First-principles data

Q: What does DFT (r2SCAN) give for Mn3FeGe2 [Ibam]?
A: The main component Vzz of the EFG tensor at Fe is 3.46 ×10²¹ V/m², the electric field gradient asymmetry η at the iron nucleus is 0.86, the main component Vzz of the EFG tensor at Ge is -3.44 ×10²¹ V/m², the electric field gradient asymmetry η at the germanium nucleus is 0.06, the magnitude of e²qQ/h at the Ge site is 16.3 MHz and the highest Ge NQR frequency is 2.72 MHz.

Q: What does DFT (r2SCAN) give for V2Ru2Ga [#63]?
A: The magnetic moment per atom is 0.00 μB per atom.

Q: What does DFT (r2SCAN) give for Ti2CN [#166]?
A: The 11 component of the elastic stiffness tensor in Voigt notation is 559 GPa, the 12 component of the elastic stiffness tensor in Voigt notation is 140 GPa, the 13 component of the elastic stiffness tensor in Voigt notation is 146 GPa, the 33 component of the elastic stiffness tensor in Voigt notation is 548 GPa, the 44 component of the elastic stiffness tensor in Voigt notation is 210 GPa and the 14 component of the elastic stiffness tensor in Voigt notation is 4.0 GPa.

Task: estimate the DFT (r2SCAN) result for Ca2HfIr4Ge3 [P-4m2].
Answer: interband imaginary permittivity ε″ at 3 eV 13 and interband imaginary permittivity ε″ at 5 eV 7.4